[DFT (PBEsol)] one-third dissociated H₂S monolayer on zinc-blende ZnS(110) (one molecule per surface Zn, fragments SH and H), band of the S-H stretch of weakly hydrogen-bonded SH2 bonded to Zn (the 3rd highest in wavenumber of 3 such; 2 modes per cell) at the reacting site before the step S-H* + SiMe3(NMe2) → S-SiMe3* + HNMe2, lateral cell size 1.2 nm²: mean bond length ⟨r⟩ of the stretching bonds = 1.392 angstrom
[rev-vdW-DF2] hydroxylated α-Al2O3(0001), with 15.3 bridging OH per nm², band of the symmetric Ru-C stretch of CH bonded to two C and Ru (one mode per cell) at the reacting site after the step O-H* + RuCp2 → O-Ru(C5H5)* + CpH, 1.4 nm² cell (remark: the product may have lower forms): mean bond length ⟨r⟩ of the stretching bonds = 2.118 angstrom
[DFT (PBEsol)] amorphous SiO₂ with 4.1 OH/nm², band of the antisymmetric Si-C stretch of CH3 bonded to Si (mixed with the rock of CH3 bonded to Si; motion of the slab's own bonds; 2 modes per cell) at the reacting site after the step O-H* + SiMe3Cl → O-SiMe3* + HCl, lateral cell size 1.5 nm² (remark: one small patch, and a learned potential made the glass; the product may have lower forms): mean bond length ⟨r⟩ of the stretching bonds = 1.869 angstrom
[rev-vdW-DF2] amorphous InGaZnO4 with 6.9 OH per nm², band of the antisymmetric W-F stretch of F bonded to W (mixed with the W-O stretch of OH bonded to Ga and W; the lower in wavenumber of 2 such; one mode per cell) at the reacting site before the step O-WF5* + H2O → O-WF4(OH)* + HF (earlier: WF6 binds at O-H and loses F as HF), 1.2 nm² cell (remark: one small patch, and a learned potential made the glass): mean bond length ⟨r⟩ of the stretching bonds = 1.923 angstrom
[rev-vdW-DF2] hydroxylated (001) surface of monoclinic HfO₂ with 7.6 bridging OH groups per nm², band of the Hf-Cl stretch of Cl bonded to Hf (one mode per cell) at the reacting site after the step O-H* + O-HfCl3* → (O)2HfCl2* + HCl (earlier: HfCl4 binds at O-H and loses Cl as HCl; one surface proton had also moved), lateral cell size 1.1 nm² (remark: the product may have lower forms): mean bond length ⟨r⟩ of the stretching bonds = 2.367 angstrom
[DFT (PBEsol)] otherwise H-terminated Si(001)-2×1, band of the Si-Si stretch of SiH2 bonded to two Si (mixed with the Si-Si stretch of SiH3 bonded to Si; one mode per cell) at the reacting site after the step Si2H6(g) → Si2H5* + H* (at the two atoms of one dimer (bare Si and bare Si)), lateral cell size 2.4 nm² (remark: the product may have lower forms): mean bond length ⟨r⟩ of the stretching bonds = 2.352 angstrom
[rev-vdW-DF2] bare Ir(111), band of the Ir-H stretch of IrH bonded to 9 Ir (one mode per cell) at the reacting site after the step OH* → O* + H* (earlier: OH is adsorbed alone), 1.0 nm² cell (remark: the product may have lower forms): mean bond length ⟨r⟩ of the stretching bonds = 1.606 angstrom
[rev-vdW-DF2] bare (110)-oriented Mo, band of the Si-H stretch of SiH bonded to four Mo (one mode per cell) at the reacting site before the step SiH2* → SiH* + H* (earlier: SiH4 dissociates at its bond to H, then the fragment gives H to the face), lateral cell size 1.1 nm²: mean bond length ⟨r⟩ of the stretching bonds = 1.499 angstrom
[rev-vdW-DF2] bare (0001)-oriented Ru, band of the antisymmetric N-C stretch of CH3 bonded to N (mixed with the rock of CH3 bonded to N; the higher in wavenumber of 2 such; 4 modes per cell) at the reacting site after the step Hf(NMe2)4 → Hf(NMe2)3* + NMe2*, lateral cell size 1.0 nm² (remark: the product may have lower forms): mean bond length ⟨r⟩ of the stretching bonds = 1.462 angstrom
[r2SCAN+rVV10] NH₂/NH-terminated β-Si₃N₄(0001) (6.0 NH₂ nm⁻², 6.0 NH nm⁻²), band of the antisymmetric C-H stretch of CH3 bonded to N (the higher in wavenumber of 2 such; 2 modes per cell) at the reacting site before the step N-Hf(NH2)(NMe2)2* + NH3 → N-Hf(NH2)2(NMe2)* + HNMe2 (earlier: Hf(NMe2)4 binds at N-H and loses NMe2 as HNMe2, then NH3 replaces the grafted group's NMe2 with NH2, releasing HNMe2), lateral cell size 1.5 nm²: mean bond length ⟨r⟩ of the stretching bonds = 1.095 angstrom, longitudinal interatomic force constant (Cartesian IFC) of the bond = 29.3 eV/Å²